Simulation summary

| Compound | Symmetry | System | Method | Remark | Principal ⁶⁷Zn hyperfine value (smallest in size) [MHz] | Principal ⁶⁷Zn hyperfine value (middle in size) [MHz] | Principal ⁶⁷Zn hyperfine value (largest in size) [MHz] |
|---|---|---|---|---|---|---|---|
| wurtzite zinc monoxide | No. 186 | Pb-on-Zn substitution, charge +1, spin 1/2, about C3v symmetry, nucleus: Zn with 4 O at 1.95 to 2.00 Å, 3.32 Å from the atom with the most spin, mean of 3 alike | HSE06 | the isotropic part lacks core polarization | -1.64 | -2.28 | -2.39 |